DFT results

We ran r2SCAN on Y6O5F8 in C222 and found that its hole effective mass along the a axis is 0.64 m_0. When C6H17Cl2N3O5Pt in P-1 is calculated with r2SCAN+rVV10, the hole effective mass mh* at 7° from [010] is 6.7 m_0 and the hole mass 11° off the c-axis is 47 m_0. When PbAuO2 in P-1 is calculated with r2SCAN, the effective hole mass 23° away from the [1−10] direction is 0.45 m_0, the effective hole mass 17° away from the [10−1] direction is 0.87 m_0 and the effective hole mass 25° away from the [110] direction is 2.4 m_0. We ran r2SCAN on K2AgInF6 in R-3 and found that its basal-plane hole effective mass is 3.8 m_0 and its effective hole mass along the crystallographic c axis is 4.1 m_0. When Y3Ti3O8Se2 in P21/m is calculated with r2SCAN+U, the hole effective mass along the a axis is 5.1 m_0. We ran r2SCAN+rVV10 on C14H28Al4B2Br14N4 in P-1 and found that its hole mass 17° off the c-axis is 12 m_0, its effective hole mass 20° away from the [1−10] direction is 17 m_0 and its effective hole mass 14° away from the [110] direction is 25 m_0. When Na3ScPu2S6 in C2/m is calculated with r2SCAN, the mh* (∥ b) is 43 m_0. We ran r2SCAN on Na2TiV2Se6 in P-1 and found that its effective hole mass 9° away from the [10−1] direction is 0.95 m_0, its mh at 22° to the (100) plane normal is 1.4 m_0 and its hole mass 3° off the (010) normal is 13 m_0. We ran r2SCAN on Li3Tb2YS6 in C2/m and found that its out-of-plane hole effective mass (⊥ ab) is 0.45 m_0, its hole effective mass along the a axis is 2.2 m_0 and its mh* (∥ b) is 2.3 m_0. We ran r2SCAN+U+rVV10 on Al2TiCl8 in C2/c and found that its mh* (∥ b) is 12 m_0. We ran r2SCAN on BiTa7O19 in P-6c2 and found that its basal-plane hole effective mass is 2.6 m_0 and its effective hole mass along the crystallographic c axis is 6.1 m_0. When K4Mg2SnGe in Amm2 is calculated with r2SCAN, the mh* (∥ b) is 0.69 m_0, the hole effective mass along the a axis is 1.0 m_0 and the effective hole mass along the crystallographic c axis is 4.0 m_0. We ran r2SCAN+rVV10 on ScIBr2 in C2/m and found that its effective hole mass 7° away from the [101] direction is 0.87 m_0, its mh* (∥ b) is 1.5 m_0 and its effective hole mass 6° away from the [10−1] direction is 2.7 m_0. When Tl2Pb2Te3 in C2/m is calculated with r2SCAN+rVV10, the effective hole mass 20° away from the [10−1] direction is 0.17 m_0, the mh* (∥ b) is 0.25 m_0 and the effective hole mass 21° away from the [101] direction is 3.7 m_0. When NbPS6 in I41/acd is calculated with r2SCAN+rVV10, the basal-plane hole effective mass is 2.1 m_0 and the effective hole mass along the crystallographic c axis is 0.73 m_0. We ran r2SCAN+U on TlBe2CrF8 in R-3 and found that its basal-plane hole effective mass is 3.0 m_0. When Rb2Pb2BiSb in P3m1 is calculated with r2SCAN+rVV10, the basal-plane hole effective mass is 0.40 m_0 and the effective hole mass along the crystallographic c axis is 0.28 m_0. When ReAlGe in I4mm is calculated with r2SCAN, the basal-plane hole effective mass is 0.24 m_0 and the effective hole mass along the crystallographic c axis is 41 m_0. When Cs6Cl5F in C2/m is calculated with r2SCAN+rVV10, the hole effective mass along [10−1] is 2.0 m_0, the mh* (∥ b) is 18 m_0 and the hole effective mass along [101] is 23 m_0. When C6H6AgClN4O4 in P-1 is calculated with r2SCAN+rVV10, the hole mass 16° off the c-axis is 2.1 m_0, the mh at 18° to the (100) plane normal is 3.0 m_0 and the mh* normal to the ac plane is 35 m_0. We ran r2SCAN on AgBi3O6 in P2/m and found that its mh at 6° to the (100) plane normal is 1.4 m_0, its mh* (∥ b) is 9.6 m_0 and its hole mass 6° off the c-axis is 10 m_0. When GaAlS3 in Cmc21 is calculated with r2SCAN+rVV10, the mh* (∥ b) is 0.62 m_0, the hole effective mass along the a axis is 2.1 m_0 and the effective hole mass along the crystallographic c axis is 2.6 m_0. When Mn2Si4O11 in P-1 is calculated with r2SCAN+U, the mh* (6° from a) is 12 m_0 and the hole mass 15° off the c-axis is 19 m_0. When ilmenite-type lithium metaarsenate is calculated with r2SCAN, the basal-plane hole effective mass is 6.7 m_0 and the effective hole mass along the crystallographic c axis is 3.2 m_0. When ZnMnGa4S8 in C2 is calculated with r2SCAN, the mh* (∥ b) is 3.1 m_0, the effective hole mass 7° away from the [101] direction is 3.8 m_0 and the effective hole mass 7° away from the [10−1] direction is 7.6 m_0. We ran r2SCAN+U+rVV10 on Cs3CoO3 in Cmcm and found that its mh* (∥ b) is 20 m_0 and its hole effective mass along the a axis is 44 m_0. When ammonium beryllium borate fluoride in R3 is calculated with r2SCAN+rVV10, the basal-plane hole effective mass is 2.6 m_0. When BaZn2(PO4)2 in R-3 is calculated with r2SCAN, the basal-plane hole effective mass is 2.2 m_0 and the effective hole mass along the crystallographic c axis is 9.9 m_0. When C16H14O4S2 in P-1 is calculated with r2SCAN+rVV10, the effective hole mass 11° away from the [110] direction is 3.3 m_0, the effective hole mass 22° away from the [1−10] direction is 9.2 m_0 and the out-of-plane hole effective mass (⊥ ab) is 23 m_0. When Ba2ScNpO6 in C2/m is calculated with r2SCAN, the mh* (19° from a) is 2.9 m_0, the mh* (∥ b) is 4.5 m_0 and the hole mass 19° off the ab-plane normal is 8.3 m_0. When C6H12CuN2O4 in P21/c is calculated with r2SCAN+rVV10, the mh* (2° from a) is 9.6 m_0, the mh* (∥ b) is 13 m_0 and the hole mass 2° off the ab-plane normal is 46 m_0. We ran r2SCAN+rVV10 on AgAlBr3Cl in P1 and found that its effective hole mass 14° away from the [1−10] direction is 3.0 m_0, its effective hole mass 15° away from the [110] direction is 3.8 m_0 and its hole mass 15° off the ab-plane normal is 9.7 m_0.